Calculated properties

Q: What does r2SCAN+rVV10+SOC give for Tl2MgCaI6 (Pm, monoclinic)?
A: The hole mass (harmonic mean over directions) is 0.645 m_e and the energy of mixing from CaTlI3 and MgTlI3 in the P21/m structure is 5.710 meV/atom.

Task: estimate the SCAN result for SrK2I4 (C2/m, monoclinic) (remark: doubtful).
Answer: hole mass (harmonic mean over directions) 1.923 m_e

Q: What does WC give for PbRhNb (F-43m, cubic)?
A: The hole mass (harmonic mean over directions) is 0.417 m_e.

Q: What does DFT-LDA give for AlGeTe3 (P-31m, trigonal)?
A: The hole mass (harmonic mean over directions) is 0.300 m_e, the shear modulus (Hill average) is 16.45 GPa, the Young's modulus (Hill average) is 41.76 GPa, the elastic constant C11 is 99.03 GPa and the elastic constant C12 is 28.05 GPa.

Task: estimate the GGA-PBEsol result for BaAu2SiSe2Te2 (C2).
Answer: hole mass (harmonic mean over directions) 0.508 m_e

Task: estimate the r²SCAN result for ordered BaI0.5Cl1.5 (Cm, monoclinic).
Answer: hole mass (harmonic mean over directions) 1.651 m_e

Q: What does SCAN+rVV10 give for Te4Sb3AsCl4 (Cm, monoclinic)?
A: The hole mass (harmonic mean over directions) is 0.646 m_e.

Q: What does mBEEF give for ordered Cs0.5Rb1.5AuBi (Pm, monoclinic)?
A: The hole mass (harmonic mean over directions) is 1.435 m_e.

Task: estimate the BLYP result for NaCl-type BaTe (under 1 GPa).
Answer: hole mass (harmonic mean over directions) 0.370 m_e

Task: estimate the N12 result for Sc2Sr3O5S (P4/mmm, tetragonal) (remark: doubtful).
Answer: hole mass (harmonic mean over directions) 1.020 m_e

Q: What does r2SCAN+rVV10 give for RhNaTl2F6 (Fm-3m, cubic) (remark: doubtful)?
A: The hole mass (harmonic mean over directions) is 6.529 m_e.

Task: estimate the DFT-LDA result for CdK2SiO4 (I-4, tetragonal).
Answer: hole mass (harmonic mean over directions) 3.835 m_e